Simulation summary

When Ir2GaBiS6 (P2_1/m, no. 11) is calculated with r²SCAN, the mean Bader basin volume V_Bader of Bi is 22.1 Å3, the mean Bader basin volume V_Bader of Ga is 13.0 Å3, the mean Bader basin volume V_Bader of Ir is 15.9 Å3 and the mean Bader basin volume V_Bader of S is 22.2 Å3. We ran r2SCAN+rVV10 on Mg5BaSb4 (P-3m1, no. 164) and found that its mean Bader basin volume V_Bader of Ba is 29.1 Å3, its mean Bader basin volume V_Bader of Mg is 7.7 Å3 and its mean Bader basin volume V_Bader of Sb is 55.5 Å3. We ran r²SCAN on GaIrSr (C2/m, no. 12) and found that its mean Bader basin volume V_Bader of Sr is 19.3 Å3, its mean Bader basin volume V_Bader of Ir is 28.0 Å3 and its mean Bader basin volume V_Bader of Ga is 21.1 Å3. We ran r²SCAN on InPt12Hf3 (P4/mmm, no. 123) and found that its mean Bader basin volume V_Bader of Hf is 11.3 Å3, its mean Bader basin volume V_Bader of Pt is 17.5 Å3 and its mean Bader basin volume V_Bader of In is 13.2 Å3. When RuZr6O (P-1, no. 2) is calculated with r²SCAN, the mean Bader basin volume V_Bader of Zr is 18.9 Å3, the mean Bader basin volume V_Bader of Ru is 29.5 Å3 and the mean Bader basin volume V_Bader of O is 10.5 Å3. When Sn4TiO10 (P-1, no. 2) is calculated with r²SCAN, the mean Bader basin volume V_Bader of Ti is 7.0 Å3, the mean Bader basin volume V_Bader of Sn is 9.8 Å3 and the mean Bader basin volume V_Bader of O is 13.0 Å3. We ran r²SCAN on ZnAg2Ba2 (C2/m, no. 12) and found that its mean Bader basin volume V_Bader of Ba is 32.0 Å3, its mean Bader basin volume V_Bader of Ag is 34.9 Å3 and its mean Bader basin volume V_Bader of Zn is 26.1 Å3. When Au2Ag (I4_1/amd, no. 141) is calculated with r²SCAN, the mean Bader basin volume V_Bader of Ag is 15.4 Å3 and the mean Bader basin volume V_Bader of Au is 18.4 Å3. We ran r²SCAN on NiHfP (Pnma, no. 62) and found that its mean Bader basin volume V_Bader of Hf is 12.8 Å3, its mean Bader basin volume V_Bader of Ni is 11.7 Å3 and its mean Bader basin volume V_Bader of P is 16.6 Å3. When ZnNi2Sc (Fm-3m, no. 225) is calculated with r²SCAN, the mean Bader basin volume V_Bader of Sc is 9.8 Å3, the mean Bader basin volume V_Bader of Ni is 15.1 Å3 and the mean Bader basin volume V_Bader of Zn is 13.5 Å3. When Ce2Ir7 (R-3m) is calculated with r²SCAN, the mean Bader basin volume V_Bader of Ce is 18.0 Å3 and the mean Bader basin volume V_Bader of Ir is 17.6 Å3. When Ca3Se2S (Immm, no. 71) is calculated with r2SCAN+rVV10, the mean Bader basin volume V_Bader of Ca is 13.6 Å3, the mean Bader basin volume V_Bader of Se is 37.0 Å3 and the mean Bader basin volume V_Bader of S is 34.0 Å3.